DFT results

Crystal, Space group, Method, Remark, Highest zone-center phonon frequency with LO-TO splitting [cm-1]
orthorhombic S₃SnZr, Pnma, RPBE, it relaxed far from the starting structure, 315